DFT results

Formula & System & Method & Remark & Transition-state energy relative to the gas-phase molecule and pristine glass [eV] & ΔE‡ relative to the molecule's lowest minimum beside the bond [eV] \\
\hline
SiO$_2$ in non-crystalline form & reaction Si-O + H2 → Si-H + H-O of one molecule with one Si-O bond, single site chosen for a low-energy product: bond length 1.64 Å, Si under attack with 4 O neighbors, departing O with 2 Si neighbors and a bond angle of 157° & r2SCAN+rVV10 & barely checked against measurements; a learned potential made the glass; probably about 0.2 eV too low, to judge by coupled cluster on molecules & 2.32 & 2.22 \\